ωB97X-D3(BJ) gives the bimolecular gas-phase abstraction step GeH3 + NiCl2 → GeH3Cl + NiCl a Hirshfeld charge of Ni in the first product of 0.33 e, a Ge-Cl bond length in the second product (bond formed by the reaction) of 2.15 Å, a Mayer bond order of the new Ge-Cl bond in the second product of 1.01 and a Hirshfeld atomic charge of Ge in the second reaction product of 0.33 e.